{"compound": "Ru at the fcc Cu Σ5 (310)[001] symmetric tilt GB", "system": "one impurity atom per 0.81 nm²", "method": "r2SCAN", "remark": "this method missed its lab check", "segregation energy at the most stable site, relative to a substitutional site in bulk Cu (negative = favorable segregation) [eV]": -0.28}
{"compound": "Cu(111)/double-layer graphene coincidence interface containing Ag", "system": "substituting on the most open Cu site, one solute atom per 0.66 nm², matched at 12:13 surface cells, rotated by 16.1°, graphene strained by -1.5% and -1.5%", "method": "r2SCAN+rVV10", "remark": "not checked against measurements; an idealized interface, with no sites tried inside the graphene", "E_seg relative to a substitutional site in bulk Cu (negative if bound) [eV]": -0.55}
{"compound": "Sn at the coincidence interface of Cu(111) with Al-terminated α-Al2O3(0001)", "system": "substituting for Cu 1.7 Å from the interface plane, one solute atom per 0.72 nm², matched at 13:4 surface cells, rotated by 13.9°, Al2O3 strained by -4.2% and -4.2%", "method": "r2SCAN", "remark": "not checked against measurements; an idealized interface, with no sites tried inside the Al2O3; the cell's two interfaces act on each other across the thin layer", "E_seg relative to a substitutional site in bulk Cu (negative if bound) [eV]": -0.27}
{"compound": "Al at the Cu(111)/Ta-terminated rock-salt TaN(111) coincidence interface", "system": "one solute atom per 0.72 nm², with TaN strained -2.3% and -2.3% to fit a 13:9 surface-cell match at 13.9° rotation", "method": "r2SCAN", "remark": "not checked against measurements; an idealized interface, with no sites tried inside the TaN; the partner has distorted", "segregation energy at the most stable site, relative to a substitutional site in bulk Cu (negative = favorable segregation) [eV]": -0.19}